- Sn at the Σ3 symmetric tilt GB (coherent twin, plane (112), axis [1-10]) in bcc Mo, substituting for Mo, 1.37 solute atoms per nm²: LAK + Landauer transport (remark: the same calculation in r2SCAN missed its lab check on pure metals' clean boundaries; may not be converged) solute-induced increase in specific grain boundary resistance 0.201 fΩ m², area-specific resistance 0.877 fΩ m², 1 − T̄ (T̄ = mean electron transmission probability) 50.3 %, specific Landauer conductance (per unit area) 0.5730 ×10¹⁵ S/m²
- F interstitial at the Σ5 (310)[001] symmetric tilt GB of CsCl-structured NiAl, 3.86 solute atoms per nm²: LAK + Landauer transport (remark: the same calculation in r2SCAN missed its lab check on pure metals' clean boundaries; the solute changed the boundary's structure) solute-induced increase in specific grain boundary resistance 0.592 fΩ m², area-specific resistance 1.19 fΩ m², 1 − T̄ (T̄ = mean electron transmission probability) 54.2 %, specific Landauer conductance (per unit area) 0.4567 ×10¹⁵ S/m²
- intergranular Mo in hcp Ru (Σ7 (0001) twist boundary), substituting for Ru, 0.75 solute atoms per nm²: r²SCAN + Landauer transport (remark: this method missed its lab check on pure metals' clean boundaries; may not be converged) solute-induced increase in specific grain boundary resistance 0.010 fΩ m², area-specific resistance 0.637 fΩ m², 1 − T̄ (T̄ = mean electron transmission probability) 51.8 %, specific Landauer conductance (per unit area) 0.8130 ×10¹⁵ S/m²
- O segregated at the fcc Cu Σ5 (310)[001] symmetric tilt GB, interstitial, 4.95 solute atoms per nm²: PBEsol + Landauer transport (remark: the same calculation in r2SCAN missed its lab check on pure metals' clean boundaries) solute-induced increase in specific grain boundary resistance 0.717 fΩ m², area-specific resistance 0.868 fΩ m², 1 − T̄ (T̄ = mean electron transmission probability) 49.9 %, specific Landauer conductance (per unit area) 0.5747 ×10¹⁵ S/m²
- Ag segregated at the fcc Ir Σ5 (210)[001] symmetric tilt GB, substituting for Ir, 3.03 solute atoms per nm²: LAK + Landauer transport (remark: the same calculation in r2SCAN missed its lab check on pure metals' clean boundaries; may not be converged) solute-induced increase in specific grain boundary resistance 0.155 fΩ m², area-specific resistance 0.639 fΩ m², 1 − T̄ (T̄ = mean electron transmission probability) 56.3 %, specific Landauer conductance (per unit area) 0.8811 ×10¹⁵ S/m²
- B-decorated Σ9 (221)[1-10] symmetric tilt grain boundary in fcc Rh, interstitial, 2.31 solute atoms per nm²: PBEsol + Landauer transport (remark: the same calculation in r2SCAN missed its lab check on pure metals' clean boundaries; may not be converged) solute-induced increase in specific grain boundary resistance 0.033 fΩ m², area-specific resistance 0.441 fΩ m², 1 − T̄ (T̄ = mean electron transmission probability) 49.7 %, specific Landauer conductance (per unit area) 1.128 ×10¹⁵ S/m²
- Σ3 (112) symmetric tilt grain boundary about the [1-10] axis in CsCl-type RuAl, with Sn substituting for Ru, 1.15 solute atoms per nm²: PBEsol + Landauer transport (remark: the same calculation in r2SCAN missed its lab check on pure metals' clean boundaries; may not be converged) solute-induced increase in specific grain boundary resistance 0.233 fΩ m², area-specific resistance 0.855 fΩ m², 1 − T̄ (T̄ = mean electron transmission probability) 53.9 %, specific Landauer conductance (per unit area) 0.6296 ×10¹⁵ S/m²
- interstitial H at the Σ11 (113)[1-10] symmetric tilt grain boundary in L12 Al3Sc, 0.9 solute atoms per nm²: LAK + Landauer transport (remark: the same calculation in r2SCAN missed its lab check on pure metals' clean boundaries; may not be converged) solute-induced increase in specific grain boundary resistance -0.25 fΩ m², area-specific resistance 1.53 fΩ m², 1 − T̄ (T̄ = mean electron transmission probability) 46.6 %, specific Landauer conductance (per unit area) 0.3050 ×10¹⁵ S/m²